Computed values

According to HSE06 ΔSCF on r²SCAN+rVV10 geometries, a surface O atom (bonded to Si, and to Ni of the adsorbate; 0.2 Å below the adsorbate-free surface's top heavy atom) beside the adsorbed product of the step O-Ni(acac)* + N2H4 → O-Ni(NHNH2)* + Hacac (earlier: Ni(acac)2 binds at O-H and loses acac as Hacac) on low-cristobalite SiO2 (101) facet terminated by single silanols at 4.9/nm² (adsorption density 0.61 nm⁻²) (remark: its lab check passed, but had no case like this; the product may have lower forms) has an O 1s core ionization energy (relative to the vacuum level of the surface with no adsorbate, calibrated using one experimental peak) of 535.67 eV and a XPS chemical shift of O 1s from the substrate component of -2.28 eV.

At the PBEsol ΔSCF on r²SCAN+rVV10 geometries level, a surface O atom (bonded to Hf, and to C of the adsorbate; 0.9 Å above the adsorbate-free surface's top heavy atom) beside intact adsorbed CO2 on hydroxylated monoclinic HfO2(001), with 7.6 bridging OH per nm² (coverage 0.95 per nm²) (remark: its lab check passed, but had no case like this; a bond of the surface opens) shows an O 1s core ionization energy (relative to the vacuum level of the surface with no adsorbate, calibrated using one experimental peak) of 536.61 eV and a XPS chemical shift of O 1s from the substrate component of 1.21 eV.

According to r²SCAN ΔSCF on r²SCAN+rVV10 geometries, a surface O atom (bonded to H and Al, and to Zr of the adsorbate; 0.1 Å below the adsorbate-free surface's top heavy atom) beside the adsorbed product of the step O-H* + ZrCp(NMe2)3 → O-Zr(C5H5)(NMe2)2* + HNMe2 on hydroxylated (0001) surface of α-Al2O3 with OH coverages of 5.1 nm⁻² (terminal) and 5.1 nm⁻² (bridging) (adsorption density 0.73 nm⁻²) (remark: its lab check passed, but had no case like this; the product may have lower forms) has an O 1s core ionization energy (relative to the vacuum level of the surface with no adsorbate, calibrated using one experimental peak) of 538.76 eV, a XPS chemical shift of O 1s from the substrate component of 2.24 eV, an initial-state contribution to the O 1s core-level shift relative to the substrate peak of 1.89 eV and an O 1s XPS shift due to final-state effects, measured from the substrate's own peak of 0.35 eV.